Calculated properties

Within HISS + one-dimensional multiphonon theory with HSE06 coupling, the Sb_Si defect in Si2N2O in Cmc2_1, #36 (spin state with total moment 0 μB for defect charge +1 and 1 μB for defect charge 0) (remark: such values missed their lab check badly, and real capture can be far faster) is found to have a direct MPE hole capture cross section at 300 K (initial charge 0) of 2.5e-21 cm².

Within HSE06 + one-dimensional multiphonon theory, the C_Al-V_O complex in α-Al2O3 in R-3c, #167 (overall spin moment 0 μB when the defect charge is +3, 1 μB when it is +2, metastable arrangement when it is +3) (remark: one charge is never the lowest (negative U); the carrier changes its orbital on the way; the repulsion is overstated; such values missed their lab check badly, and real capture can be far faster) is found to have a direct MPE hole capture cross section at 300 K (initial charge +2) of 3.2e-22 cm², a direct MPE hole capture cross section at 150 K (initial charge +2) of 7.2e-24 cm², a direct MPE hole capture cross section at 450 K (initial charge +2) of 2.4e-21 cm², a hole trapping coefficient at 300 K via direct multiphonon emission, trap charge state +2 prior to capture of 2.6e-15 cm³/s and an Ea of the hole-capture cross-section σp(T) around 300 K (initial charge state q = +2) of 0.13 eV.

The W_i defect in zinc-blende GaAs (spin state with total moment 2 μB for defect charge +2 and 1 μB for defect charge +1) was studied in r²SCAN + one-dimensional multiphonon theory with HSE06 coupling (remark: from an extrapolated curve; other routes probably dominate; such values missed their lab check badly, and real capture can be far faster), where its direct multiphonon-emission cross section for conduction-band electron capture at 300 K, q = +2 equals 7.5e-22 cm².

Within HSE06 + one-dimensional multiphonon theory, Hf on Si's site next to Mg on Si's site in beta-Si3N4 in P63/m (net spin 1 μB at charge +1 and 0 μB at charge 0, in a metastable form at charge 0) (remark: from an extrapolated curve; such values missed their lab check badly, and real capture can be far faster) is found to have a direct MPE hole capture cross section at 300 K (initial charge 0) of 9.2e-15 cm², a direct MPE hole capture cross section at 150 K (initial charge 0) of 1.1e-14 cm², a direct MPE hole capture cross section at 450 K (initial charge 0) of 9.5e-15 cm², a hole trapping coefficient at 300 K via direct multiphonon emission, trap charge state 0 prior to capture of 1.1e-07 cm³/s and an Ea of the hole-capture cross-section σp(T) around 300 K (initial charge state q = 0) of 0.00 eV.

The Rh_Ga defect in beta-Ga2O3 (Ga site with 6 O ligands, mean bond length 2.00 Å, net spin moment 1 μB when the charge is +1 and 0 μB when it is 0) was studied in HSE06 + one-dimensional multiphonon theory (remark: the host also self-traps holes; such values missed their lab check badly, and real capture can be far faster), where its direct MPE hole capture cross section at 300 K (initial charge 0) equals 2.6e-17 cm², its direct MPE hole capture cross section at 150 K (initial charge 0) equals 2.3e-17 cm², its direct MPE hole capture cross section at 450 K (initial charge 0) equals 4e-17 cm², its hole trapping coefficient at 300 K via direct multiphonon emission, trap charge state 0 prior to capture equals 1.6e-10 cm³/s and its Ea of the hole-capture cross-section σp(T) around 300 K (initial charge state q = 0) equals 0.02 eV.

Within DD-r²SCAN + one-dimensional multiphonon theory with HSE06 coupling, the P_C-C_i complex in 4H-SiC (at the h site of C, total magnetic moment 0 μ_B for q = +3 and 1 μ_B for q = +2, metastable configuration for q = +2) (remark: it has rearranged away from the named sites; the pair isn't bound at some charges; the repulsion is overstated; depends on where the coupling is taken; such values missed their lab check badly, and real capture can be far faster) is found to have a direct MPE hole capture cross section at 300 K (initial charge +2) of 1.1e-22 cm².

The Al_N defect in w-AlN (spin state with total moment 1 μB for defect charge -1 and 0 μB for defect charge -2) was studied in HISS + one-dimensional multiphonon theory with HSE06 coupling (remark: other routes probably dominate; depends on where the coupling is taken; such values missed their lab check badly, and real capture can be far faster), where its direct multiphonon-emission cross section for conduction-band electron capture at 300 K, q = -1 equals 7.5e-22 cm².

The C_O defect in hexagonal La2O3 in P-3m1, #164 (overall spin moment 1 μB when the defect charge is +1, 2 μB when it is 0, metastable arrangement when it is +1) was studied in HISS + one-dimensional multiphonon theory with HSE06 coupling (remark: one charge is never the lowest (negative U); a lower electronic state was found; the host also self-traps holes; depends on where the coupling is taken; such values missed their lab check badly, and real capture can be far faster), where its direct MPE hole capture cross section at 300 K (initial charge 0) equals 3.2e-22 cm².

Within r²SCAN + one-dimensional multiphonon theory with HSE06 coupling, the Sn_Hf-Li_i complex in monoclinic HfO2 (overall spin moment 1 μB when the defect charge is 0, 0 μB when it is -1, metastable arrangement when it is 0) (remark: one charge is never the lowest (negative U); such values missed their lab check badly, and real capture can be far faster) is found to have a direct multiphonon-emission cross section for conduction-band electron capture at 300 K, q = 0 of 1.6e-14 cm².

Within HSE06 + one-dimensional multiphonon theory, the S_O defect in cassiterite (SnO2) (spin state with total moment 1 μB for defect charge +5 and 0 μB for defect charge +4) (remark: one charge is never the lowest (negative U); the same atoms are lower as another defect; it has rearranged away from the named sites; an unsure charge correction; from an extrapolated curve; such values missed their lab check badly, and real capture can be far faster) is found to have a direct multiphonon-emission cross section for conduction-band electron capture at 300 K, q = +5 of 1.2e-14 cm², a direct multiphonon-emission cross section for conduction-band electron capture at 150 K, q = +5 of 1.2e-14 cm², a direct multiphonon-emission cross section for conduction-band electron capture at 450 K, q = +5 of 1.3e-14 cm², an electron capture coefficient Cn at 300 K by direct multiphonon capture, initial charge state +5 of 2.9e-07 cm³/s and a thermal activation energy of σn near 300 K, electron capture at q = +5 of 0.01 eV.

The N_O defect in rutile GeO2 (spin state with total moment 1 μB for defect charge 0 and 0 μB for defect charge -1) was studied in HSE06 + one-dimensional multiphonon theory (remark: other routes probably dominate; depends on where the coupling is taken; such values missed their lab check badly, and real capture can be far faster), where its direct multiphonon-emission cross section for conduction-band electron capture at 300 K, q = 0 equals 6.7e-18 cm², its direct multiphonon-emission cross section for conduction-band electron capture at 150 K, q = 0 equals 8.7e-18 cm², its direct multiphonon-emission cross section for conduction-band electron capture at 450 K, q = 0 equals 5.9e-18 cm², its electron capture coefficient Cn at 300 K by direct multiphonon capture, initial charge state 0 equals 1.5e-10 cm³/s and its thermal activation energy of σn near 300 K, electron capture at q = 0 equals -0.01 eV.

The V_Zn defect in sphalerite ZnTe (spin state with total moment 0 μB for defect charge 0 and 1 μB for defect charge -1) was studied in HISS + one-dimensional multiphonon theory with HSE06 coupling (remark: the spin is unsure; one vibration describes it poorly; other routes probably dominate; such values missed their lab check badly, and real capture can be far faster), where its direct multiphonon-emission cross section for conduction-band electron capture at 300 K, q = 0 equals 7.7e-20 cm².

Within HISS + one-dimensional multiphonon theory with HSE06 coupling, the Ta_Ga defect in zinc-blende GaP in F-43m, #216 (spin state with total moment 2 μB for defect charge 0 and 1 μB for defect charge -1) (remark: the spin is unsure; one charge would lose its carrier to a band; such values missed their lab check badly, and real capture can be far faster) is found to have a direct multiphonon-emission cross section for conduction-band electron capture at 300 K, q = 0 of 4.1e-16 cm².

Within r²SCAN + one-dimensional multiphonon theory with HSE06 coupling, interstitial C next to interstitial F in diamond cubic Si in Fd-3m (net spin 1 μB at charge 0 and 0 μB at charge -1) (remark: from an extrapolated curve; other routes probably dominate; such values missed their lab check badly, and real capture can be far faster) is found to have a direct MPE hole capture cross section at 300 K (initial charge -1) of 8.8e-19 cm².

The N_O-Sn_In complex in InGaZnO4 in P2/m, #10 (ordered cation arrangement, In site coordinated by 6 O (mean bond 2.19 Å), O site coordinated by 1 Ga + 3 In (mean bond 2.15 Å), magnetization 1 μB in the +1 charge state and 0 μB in the 0 charge state) was studied in HISS + one-dimensional multiphonon theory with HSE06 coupling (remark: the pair isn't bound at some charges; such values missed their lab check badly, and real capture can be far faster), where its direct MPE hole capture cross section at 300 K (initial charge 0) equals 2.4e-15 cm².

Within r²SCAN + one-dimensional multiphonon theory with HSE06 coupling, Si on Hf's site in HfZrO4 in Pc (net spin 0 μB at charge 0 and 1 μB at charge -1, in a metastable form at charge -1) (remark: it has rearranged away from the named sites; from an extrapolated curve; such values missed their lab check badly, and real capture can be far faster) is found to have a direct multiphonon-emission cross section for conduction-band electron capture at 300 K, q = 0 of 6.8e-18 cm².

The In_Zn-V_O complex in zincite (ZnO) (overall spin moment 0 μB when the defect charge is +3, 1 μB when it is +2, metastable arrangement when it is +3) was studied in r²SCAN + one-dimensional multiphonon theory with HSE06 coupling (remark: one charge is never the lowest (negative U); the pair isn't bound at some charges; one charge would lose its carrier to a band; from an extrapolated curve; near or past the s-wave limit, so it only shows fast capture; such values missed their lab check badly, and real capture can be far faster), where its direct multiphonon-emission cross section for conduction-band electron capture at 300 K, q = +3 equals 5.8e-13 cm².

Within r²SCAN + one-dimensional multiphonon theory with HSE06 coupling, Mn on In's site in bixbyite In2O3 in Ia-3 (on the In site with 6 O neighbours at a mean 2.19 Å, net spin 3 μB at charge +1 and 4 μB at charge 0, in a metastable form at charge +1) (remark: from an extrapolated curve; other routes probably dominate; depends on where the coupling is taken; such values missed their lab check badly, and real capture can be far faster) is found to have a direct multiphonon-emission cross section for conduction-band electron capture at 300 K, q = +1 of 1.1e-20 cm².

Within HSE06 + one-dimensional multiphonon theory, Pt on Ti's site in rutile TiO2 in P42/mnm (net spin 1 μB at charge +1 and 0 μB at charge 0) (remark: depends on the cell's size; the host also self-traps holes; near or past the s-wave limit, so it only shows fast capture; such values missed their lab check badly, and real capture can be far faster) is found to have a direct MPE hole capture cross section at 300 K (initial charge 0) of 2.4e-14 cm², a direct MPE hole capture cross section at 150 K (initial charge 0) of 3.6e-14 cm², a direct MPE hole capture cross section at 450 K (initial charge 0) of 1.8e-14 cm², a hole trapping coefficient at 300 K via direct multiphonon emission, trap charge state 0 prior to capture of 1.7e-07 cm³/s and an Ea of the hole-capture cross-section σp(T) around 300 K (initial charge state q = 0) of -0.02 eV.

The Co_Y defect in cubic Y2O3 (Y site with 6 O ligands, mean bond length 2.28 Å, net spin moment 4 μB when the charge is 0 and 3 μB when it is -1) was studied in HISS + one-dimensional multiphonon theory with HSE06 coupling (remark: the carrier changes its orbital on the way; a real capture probably passes through an excited state; the host also self-traps holes; from an extrapolated curve; near or past the s-wave limit, so it only shows fast capture; such values missed their lab check badly, and real capture can be far faster), where its direct MPE hole capture cross section at 300 K (initial charge -1) equals 6.6e-15 cm².

Within HSE06 + one-dimensional multiphonon theory, the Re_In defect in cubic InP in F-43m, #216 (spin state with total moment 2 μB for defect charge +2 and 1 μB for defect charge +1) (remark: other routes probably dominate; such values missed their lab check badly, and real capture can be far faster) is found to have a direct MPE hole capture cross section at 300 K (initial charge +1) of 4.6e-21 cm², a direct MPE hole capture cross section at 150 K (initial charge +1) of 1.4e-21 cm², a direct MPE hole capture cross section at 450 K (initial charge +1) of 7.4e-21 cm², a hole trapping coefficient at 300 K via direct multiphonon emission, trap charge state +1 prior to capture of 6.5e-14 cm³/s and an Ea of the hole-capture cross-section σp(T) around 300 K (initial charge state q = +1) of 0.04 eV.

Within HISS + one-dimensional multiphonon theory with HSE06 coupling, the N_O defect in cuprite (Cu2O) (spin state with total moment 2 μB for defect charge +1 and 1 μB for defect charge 0) (remark: such values missed their lab check badly, and real capture can be far faster) is found to have a direct MPE hole capture cross section at 300 K (initial charge 0) of 3.2e-15 cm².